{"compound": "AlN(0001), with three F for every four top Al atoms", "system": "surface Al atom (bonded to F and 3 N; 1.7 Å below the adsorbate-free surface's top heavy atom) beside intact adsorbed HBr, coverage 1.00 per nm²", "method": "PBEsol ΔSCF on r²SCAN+rVV10 geometries", "remark": "its lab check passed, but had no case like this; the slab has an unscreened polarization field; the slab's own field lowers the top's lines by roughly 0.55 eV against the substrate's; at best metastable, as a reacted form is lower; a bond of the surface opens", "Al 2p3/2 relative binding energy (substrate line set to zero) [eV]": -0.33}
{"compound": "amorphous SiO2 bearing 4.1 OH groups per square nanometer", "system": "Al atom (in AlBr; bonded to Br, and to 3 O of the surface) of the adsorbed product of the step O-H* + O-AlBr2* → (O)2AlBr* + HBr (earlier: AlBr3 monomer binds at O-H and loses Br as HBr), adsorbed at a surface density of 0.69 × 10¹⁴ per cm²", "method": "PBEsol ΔSCF on r²SCAN+rVV10 geometries", "remark": "not checked against measurements; one small patch, and a learned potential made the glass; the surface is metastable, as it has a lower form; the product may have lower forms", "Al 2p3/2 CLS relative to Al coordinated to 3 Br in an isolated AlBr3 molecule [eV]": -1.38}
{"compound": "pristine (001) facet of C54-type TiSi2", "system": "Al atom (in CH3AlCl2; bonded to C and 2 Cl, and to 2 Si and 2 Ti of the surface) of reacted AlMeCl2 (inserted into a surface bond), adsorbed at a surface density of 0.64 × 10¹⁴ per cm²", "method": "RPBE ΔSCF on r²SCAN+rVV10 geometries", "remark": "not checked against measurements; the thin slab distorts; the surface is metastable, as it has a lower form; other products may be lower", "core-level Al 2p3/2 binding-energy shift (relative to Al bonded to C and 2 Cl in gaseous AlMeCl2, after adding the adsorbate-free surface's work function) [eV]": -3.61}
{"compound": "Si(100)-(2×1) with two F atoms per dimer, one at each end", "system": "Al atom (bonded to 3 Cl, and to F of the surface) of intact adsorbed AlCl3, adsorbed at a surface density of 0.85 × 10¹⁴ per cm²", "method": "PBEsol ΔSCF on r²SCAN+rVV10 geometries", "remark": "not checked against measurements; at best metastable, as a reacted form is lower", "Al 2p3/2 CLS relative to Al coordinated to 3 Cl in an isolated AlCl3 molecule [eV]": -1.33}